Simulation summary

Formula  Symmetry  System  Theory  Remark  Result
BaCd2P2  P-3m1  +1% biaxial strain in the (11-20) plane, other dimensions held  GGA-PBE  -  harmonic average of the effective mass of holes over crystal directions 0.162 m_0; strain energy Es 1.860 meV atom⁻¹; mean in-plane stress σ∥ (positive = tensile) 1.176 GPa
BiSeCl  Pnma  -  PBE+D3(BJ)  -  harmonic average of the effective mass of holes over crystal directions 1.139 m_0
YScGaN₃  No. 156  -  r²SCAN  -  harmonic average of the effective mass of holes over crystal directions 0.671 m_0
SnSiO4  C2221  -1% biaxial strain in the (001) plane  GGA-PBEsol  doubtful  harmonic average of the effective mass of holes over crystal directions 3.783 m_0
LaSb₅O₁₂  No. 166  +0.5% biaxial strain in the (0001) plane  GGA-PBEsol  doubtful  harmonic average of the effective mass of holes over crystal directions 1.978 m_0
Sn2Zr2SSe7  P3m1  -  LDA  doubtful: the gap is so narrow that the bands may be inverted  harmonic average of the effective mass of holes over crystal directions 0.270 m_0
In2AlN3  P3m1  -1% biaxial strain in the (0001) plane  PBEsol+D3  -  harmonic average of the effective mass of holes over crystal directions 0.234 m_0; strain energy Es 2.338 meV atom⁻¹; mean in-plane stress σ∥ (positive = tensile) -2.776 GPa
Sn₃Si₃N₈  No. 6  +2.4% biaxial strain in the (010) plane  revTPSS  doubtful  harmonic average of the effective mass of holes over crystal directions 1.780 m_0
HfTiO₄  No. 31  at 10 GPa  r²SCAN  -  harmonic average of the effective mass of holes over crystal directions 1.899 m_0
In₂Sb₂S₃Te₂Se  -  2D sheet, on the lattice of Bi2Sb2S3Te2Se  GLLB-SC  -  harmonic average of the effective mass of holes over crystal directions 0.295 m_0
In₄AlP₅  No. 44  -1.6% biaxial strain in the (100) plane  GGA-PBE  -  harmonic average of the effective mass of holes over crystal directions 0.179 m_0; strain energy Es 5.514 meV atom⁻¹; mean in-plane stress σ∥ (positive = tensile) -2.130 GPa
SnPbHf2O6  Amm2  +2% biaxial strain in the (010) plane  LDA  -  harmonic average of the effective mass of holes over crystal directions 0.596 m_0; strain energy Es 7.649 meV atom⁻¹; mean in-plane stress σ∥ (positive = tensile) 4.626 GPa
SnGe₃Se₂Te₂  No. 6  -  rev-vdW-DF2  doubtful: the gap is so narrow that the bands may be inverted  harmonic average of the effective mass of holes over crystal directions 0.257 m_0
B1 KBr  -  at 2 GPa  PBE+D3(BJ)  -  harmonic average of the effective mass of holes over crystal directions 1.154 m_0
Zn₂SSe  No. 156  +1.5% biaxial strain in the (0001) plane  r²SCAN  -  harmonic average of the effective mass of holes over crystal directions 0.382 m_0; strain energy Es 3.983 meV atom⁻¹; mean in-plane stress σ∥ (positive = tensile) 2.102 GPa
SrTiO₃  No. 194  -  r²SCAN  -  harmonic average of the effective mass of holes over crystal directions 1.511 m_0